Q: What does transition-state theory on RPBE//r2SCAN+rVV10 give for the reaction CH3* + H* → CH4(g) (recombinative desorption) at two neighbouring top atoms (C-CH3 and C-H) on otherwise H-covered diamond(111) (0.88 nm² cell) (remark: r2SCAN+rVV10 missed its lab check on barriers; a spin crossing wasn't calculated)?
A: The base-10 logarithm of the rate constant in s⁻¹ for crossing the activation barrier at 700 °C is -0.3, the base-10 logarithm of the rate constant in s⁻¹ for crossing the activation barrier at 900 °C is 2.5 and the base-10 logarithm of the rate constant in s⁻¹ for crossing the activation barrier at 1100 °C is 4.5.

Q: What does r2SCAN molecular dynamics give for the recoil ejection of S from the surface of monoclinic HfO2(-111) with oxygen replaced by sulfur at 0.8 per nm², starting from the clean surface (kick along the outward normal to the S atom, which has 3 S-Hf bonds to the surface and is outermost, 1.31 nm² cell at 0 K, one trajectory after a recoil of 8.819 eV)?
A: The PE gain (t = 7.54 fs) is 1.03 eV, the PE gain (t = 15.91 fs) is 3.08 eV, the PE gain (t = 24.18 fs) is 4.77 eV, the PE gain (t = 36.7 fs) is 6.38 eV, the PE gain (t = 52.91 fs) is 7.18 eV and the PE gain (t = 70.91 fs) is 7.47 eV.

Task: estimate the r2SCAN+rVV10//rev-vdW-DF2 result for the decomposition of surface-bound CH3CH2I to surface-bound C2H5 and I on Ir(111) with 7.8 coadsorbed Cl atoms per nm² (1.03 nm² cell) (remark: the same calculation in rev-vdW-DF2 missed its lab check on clean surfaces' barriers; the layer rearranges into a higher form than its reference, and a lower one may exist; the barrier may be too high, as the path starts above the reactants' lowest state; the search may have missed a lower arrangement of the layer; a lower path, on which other bonds change too, may exist).
Answer: Ea,rev (from separately adsorbed products) 2.10 eV

Q: What does PBE0-D3(BJ)//ωB97X-D3(BJ) give for the vapor-phase conversion of MoO2F2 and BCl3 into MoO2ClF and BCl2F by exchange of ligands (remark: not checked against measurements)?
A: The enthalpic barrier at 298 K from infinitely separated reactants along the singlet reaction path is 14.2 kJ mol⁻¹.